LDA predicts that orthorhombic Cd$_5$S$_4$Se$_2$Zn (space group Pmm2, orthorhombic) has a harmonic average of the effective mass of holes over crystal directions of 0.221 m_e.
vdW-DF2 predicts that rock-salt CsF (space group Fm-3m) (+1.5% biaxial strain in the (001) plane) has a harmonic average of the effective mass of holes over crystal directions of 2.056 m_e, an energy difference ΔE with respect to the unstrained lattice of 2.679 meV atom⁻¹ and a mean in-plane stress σ$_∥$ (positive = tensile) of 0.893 GPa.
LDA gives cubic potassium hexafluorogermanate (remark: doubtful) a harmonic average of the effective mass of holes over crystal directions of 3.655 m_e.
PBEsol gives Hf2GeSiO8 (space group C2/m) (remark: doubtful: two programs disagree under PBEsol) a harmonic average of the effective mass of holes over crystal directions of 1.765 m_e.
LDA gives rhombohedral Mg$_4$STe$_3$ (space group R3m, rhombohedral) a harmonic average of the effective mass of holes over crystal directions of 0.451 m_e.
PBEsol predicts that orthorhombic AuSSeY (space group Cmm2, orthorhombic) (remark: doubtful: the gap is so narrow that the bands may be inverted) has a harmonic average of the effective mass of holes over crystal directions of 0.519 m_e.
r²SCAN+rVV10 predicts that cubic Cl$_6$GeKTl (space group F-43m, cubic) (remark: doubtful) has a harmonic average of the effective mass of holes over crystal directions of 1.395 m_e.
r2SCAN predicts that rhombohedral AlInO$_6$TiZn (space group R3, rhombohedral) has a harmonic average of the effective mass of holes over crystal directions of 1.729 m_e, a largest normal-mode wavenumber at the simulation cell's Brillouin-zone center of 697.6 cm-1 and a mixing energy relative to ZnIn$_2$TiO$_6$ and ZnAl$_2$TiO$_6$ in the R3 structure of 28.89 meV atom⁻¹.
WC predicts that ZnInGaSe4 (space group I-4) has a harmonic average of the effective mass of holes over crystal directions of 0.227 m_e and a mixing energy relative to ZnIn$_2$Se$_4$ and ZnGa$_2$Se$_4$ in the I-42m structure of -1.445 meV atom⁻¹.
rMS-RPBEl predicts that orthorhombic Ag$_2$Cs$_2$Se$_4$Ti (space group C222, orthorhombic) has a harmonic average of the effective mass of holes over crystal directions of 0.726 m_e.
PBEsol predicts that AgNa2ORbS (space group Pmn21, no. 31) has a harmonic average of the effective mass of holes over crystal directions of 2.146 m_e, a Voigt–Reuss–Hill shear modulus of 10.50 GPa, an E$_{Hill}$ of 27.65 GPa, a largest normal-mode wavenumber at the simulation cell's Brillouin-zone center of 584.5 cm-1, a Poisson's ratio from the Hill-averaged bulk and shear moduli of 0.317 and a polycrystalline longitudinal sound velocity of 3.425 km/s.
r²SCAN-L predicts that monoclinic IrP$_2$RhS$_2$ (space group P2$_1$, monoclinic) (remark: doubtful) has a harmonic average of the effective mass of holes over crystal directions of 0.671 m_e.
PBEsol gives triclinic Cl$_3$F$_3$RaSn (space group P1, triclinic) (remark: doubtful) a harmonic average of the effective mass of holes over crystal directions of 6.144 m_e.
SG4 gives Be2SnSiP4 (space group I-4) a harmonic average of the effective mass of holes over crystal directions of 0.256 m_e.
PBEsol predicts that hexagonal CdCsP (space group P6$_3$/mmc, hexagonal) has a harmonic average of the effective mass of holes over crystal directions of 0.082 m_e, a Voigt–Reuss–Hill shear modulus of 19.93 GPa, an E$_{Hill}$ of 49.48 GPa, an elastic constant C$_{11}$ of 83.04 GPa and an elastic constant C$_{12}$ of 30.79 GPa.
PBEsol+U predicts that orthorhombic CaCdSe$_5$Zn$_3$ (space group Imm2, orthorhombic) has a harmonic average of the effective mass of holes over crystal directions of 0.797 m_e.
r²SCAN+SOC predicts that tetragonal C$_4$CaHgN$_4$S$_4$ (space group I-4, tetragonal) (remark: doubtful) has a harmonic average of the effective mass of holes over crystal directions of 3.207 m_e.
SCAN predicts that rhombohedral BaO$_3$Sb (space group R-3, rhombohedral) (remark: doubtful) has a harmonic average of the effective mass of holes over crystal directions of 0.659 m_e.
HISS predicts that GaSc4N5 (space group I-4) has a harmonic average of the effective mass of holes over crystal directions of 3.072 m_e, a Voigt–Reuss–Hill shear modulus of 55.68 GPa, an E$_{Hill}$ of 150.2 GPa, an elastic constant C$_{11}$ of 225.8 GPa, an elastic constant C$_{12}$ of 124.1 GPa and an elastic constant C$_{13}$ of 147.5 GPa.
r²SCAN+rVV10 predicts that Ti2Ni2InSb (space group I-42d) has a harmonic average of the effective mass of holes over crystal directions of 0.892 m_e.
optB88-vdW gives orthorhombic F$_4$Ra$_4$SeTe (space group Cmmm, orthorhombic) (remark: doubtful) a harmonic average of the effective mass of holes over crystal directions of 0.739 m_e.
TASK predicts that rhombohedral AgRhS$_2$ (space group R-3m, rhombohedral) has a harmonic average of the effective mass of holes over crystal directions of 0.819 m_e.
r²SCAN+D3(BJ)-ATM gives KAgTl2O2 (space group Cm) a harmonic average of the effective mass of holes over crystal directions of 1.115 m_e.
r2SCAN gives monoclinic lead metaantimonate (PbSb$_2$O$_6$) (space group C2/m, monoclinic) a harmonic average of the effective mass of holes over crystal directions of 1.198 m_e, a Voigt–Reuss–Hill shear modulus of 44.49 GPa, an E$_{Hill}$ of 115.1 GPa, a Poisson's ratio from the Hill-averaged bulk and shear moduli of 0.293 and a polycrystalline longitudinal sound velocity of 4.792 km/s.
r²SCAN+rVV10 gives trigonal F$_6$GaNaSn (space group P3, trigonal) (remark: doubtful) a harmonic average of the effective mass of holes over crystal directions of 3.844 m_e.
MS0 predicts that InAlS3 (space group R3m) (remark: doubtful) has a harmonic average of the effective mass of holes over crystal directions of 0.861 m_e.
PBEsol predicts that rhombohedral Fr$_4$P$_2$Zn (space group R-3m, rhombohedral) has a harmonic average of the effective mass of holes over crystal directions of 0.852 m_e, a Voigt–Reuss–Hill shear modulus of 6.95 GPa, an E$_{Hill}$ of 18.01 GPa, an elastic constant C$_{11}$ of 25.18 GPa, an elastic constant C$_{12}$ of 10.87 GPa and an elastic constant C$_{13}$ of 6.79 GPa.
r2SCAN predicts that orthorhombic HfS$_4$Ti (space group Pmn2$_1$, orthorhombic) has a harmonic average of the effective mass of holes over crystal directions of 0.918 m_e.
r²SCAN+rVV10 gives tetragonal lead metatantalate (PbTa$_2$O$_6$) (space group P4/mmm, tetragonal) (remark: doubtful) a harmonic average of the effective mass of holes over crystal directions of 0.995 m_e.
PBEsol gives MgCd2Zn3Te6 (space group Pmm2) a harmonic average of the effective mass of holes over crystal directions of 0.227 m_e, a Voigt–Reuss–Hill shear modulus of 17.32 GPa, an E$_{Hill}$ of 45.99 GPa, a Poisson's ratio from the Hill-averaged bulk and shear moduli of 0.328 and a polycrystalline longitudinal sound velocity of 3.523 km/s.
TPSS gives ScAl2N3 (space group I-4m2) (remark: doubtful) a harmonic average of the effective mass of holes over crystal directions of 1.767 m_e.
TM predicts that BSiPN4 (space group R3) has a harmonic average of the effective mass of holes over crystal directions of 1.160 m_e.